Formula  Space group  Functional  Result
LaNiSi  P21/c  DFT-r2SCAN  colour CIELAB (L*) 77; colour CIELAB (a*) -3; colour CIELAB (b*) 4; colour CIELAB (C*) 5
YScIn2Te4  P2/m  r²SCAN+rVV10  states at the Fermi level 0.070 per eV per atom
Ac2Ag2In  Cmmm  DFT-r2SCAN  nearest neighbours (Ag–Ag) 2.85 Å; nearest neighbours (Ag–In) 3.09 Å; nearest neighbours (Ac–Ag) 3.34 Å
Sr(N3)F  P21/m  DFT-r2SCAN  mean electron effective mass 1.40 electron masses